r²SCAN predicts that rhombohedral Fe2CO (space group R-3m) has a theoretical energy gap of 0.00 eV.
rSCAN gives monoclinic Si2CGe (space group Cm) (remark: doubtful: the k-mesh, or the interpolation on it, may be too coarse) an electronic density of states near the Fermi level (within about 0.2 eV) of 0.099 states/eV per atom.